Simulation summary

r2SCAN+rVV10 predicts that BiScSe₃ [R3m] has a bulk modulus K of 36 GPa.

r2SCAN predicts that Co₄GaAl₃ [Pmmm] has a bulk modulus K of 175 GPa.

r2SCAN predicts that Sc₂Pd₉Au [P4/mmm] has a bulk modulus K of 164 GPa.

r2SCAN+U gives ZnNiF₄ [P1̄] a bulk modulus K of 88 GPa.

r2SCAN gives IrAuZn₂ [P4/mmm] a bulk modulus K of 187 GPa.

r2SCAN predicts that PrPdHg [P6̄2m] has a bulk modulus K of 87 GPa.

r2SCAN predicts that TiMnAs₂ [P3̄m1] has a bulk modulus K of 90 GPa.

r2SCAN gives Hf2Ni7 [C2/m] a bulk modulus K of 207 GPa.